Y2Ni2In (P4/mbm) by r2SCAN → spectral extent of optical hyperbolicity 0.00 eV, average interband ε₂ between 800 and 2500 nm 41
HfNi2B2 (I4/mmm) by r2SCAN → spectral extent of optical hyperbolicity 0.00 eV, average interband ε₂ between 800 and 2500 nm 45
Ni7Si3 (C2/m) by r2SCAN → spectral extent of optical hyperbolicity 0.00 eV, average interband ε₂ between 800 and 2500 nm 40
Pd7ZnSb2Te2 (I4/mmm) by r2SCAN → spectral extent of optical hyperbolicity 0.00 eV, average interband ε₂ between 800 and 2500 nm 42
Rh2AuSn4 (R-3m) by r2SCAN → spectral extent of optical hyperbolicity 0.00 eV, average interband ε₂ between 800 and 2500 nm 27
Ni7GaAs2 (I4/mmm) by r2SCAN → spectral extent of optical hyperbolicity 0.00 eV, average interband ε₂ between 800 and 2500 nm 47
YSc2NiCu2Al3 (Amm2) by r2SCAN → spectral extent of optical hyperbolicity 0.00 eV, average interband ε₂ between 800 and 2500 nm 28
Pt2Te (C2/m) by r2SCAN → spectral extent of optical hyperbolicity 0.00 eV, average interband ε₂ between 800 and 2500 nm 51
Y3Mg3PdCuAg (P-6) by r2SCAN → spectral extent of optical hyperbolicity 0.00 eV, average interband ε₂ between 800 and 2500 nm 40
Cu5Ga3 (Cmmm) by r2SCAN → spectral extent of optical hyperbolicity 0.00 eV, average interband ε₂ between 800 and 2500 nm 32
ScMg14Zn (P4/mmm) by r2SCAN → spectral extent of optical hyperbolicity 0.00 eV, average interband ε₂ between 800 and 2500 nm 85
Ca2PdGa2 (C2/m) by r2SCAN → spectral extent of optical hyperbolicity 0.00 eV, average interband ε₂ between 800 and 2500 nm 38
BaNiZn (Pnma) by r2SCAN → spectral extent of optical hyperbolicity 0.00 eV, average interband ε₂ between 800 and 2500 nm 30
BaPt2Zn2 (I4/mmm) by r2SCAN → spectral extent of optical hyperbolicity 0.00 eV, average interband ε₂ between 800 and 2500 nm 26
MgGa2 (Cmmm) by r2SCAN → spectral extent of optical hyperbolicity 0.00 eV, average interband ε₂ between 800 and 2500 nm 82
Y6AsTe3Se2 (C2/m) by r²SCAN+rVV10 → spectral extent of optical hyperbolicity 0.59 eV, average interband ε₂ between 800 and 2500 nm 20
Ag2Zn3Al4 (P3m1) by r2SCAN → spectral extent of optical hyperbolicity 0.00 eV, average interband ε₂ between 800 and 2500 nm 134
LaPt3Al2 (P6/mmm) by r2SCAN → spectral extent of optical hyperbolicity 0.00 eV, average interband ε₂ between 800 and 2500 nm 27
AgZn3Ga12 (C2/m) by r2SCAN → spectral extent of optical hyperbolicity 0.00 eV, average interband ε₂ between 800 and 2500 nm 84
V4AuC3 (P63/mmc) by r2SCAN → spectral extent of optical hyperbolicity 0.00 eV, average interband ε₂ between 800 and 2500 nm 54
MgZr2 (I4/mmm) by r2SCAN → spectral extent of optical hyperbolicity 0.00 eV, average interband ε₂ between 800 and 2500 nm 38
SrNi2Ir3 (P6/mmm) by r2SCAN → spectral extent of optical hyperbolicity 0.00 eV, average interband ε₂ between 800 and 2500 nm 56
La2Cu3Al (P63/mmc) by r2SCAN → spectral extent of optical hyperbolicity 0.00 eV, average interband ε₂ between 800 and 2500 nm 44
YSe3 (Cmcm) by r²SCAN+rVV10 → spectral extent of optical hyperbolicity 2.41 eV, average interband ε₂ between 800 and 2500 nm 14